Simulation summary

Formula	Symmetry	Theory	Calculated bandgap energy [eV]
ordered ZnSnSb0.5P1.5	#5	r²SCANh	1.15
CaZr4Se8	R-3m	HSE06	0.00
ordered ZnTe0.25Se0.75	#160	G0W0 with spin-orbit coupling	1.55
Sr2HfS4 (strontium hafnium sulfide)	#55	HSE06	2.44
Zr-Fe-Al compound ZrFe4Al8	#139	r2SCAN	0.00
Re2O5(SO4)2	Pba2	TASK	3.11
(H3O)4HfNbF12	P-1	HSE06	2.54
Mg3ZnSe4	P-43m	DD-RSH-CAM with spin-orbit coupling	3.93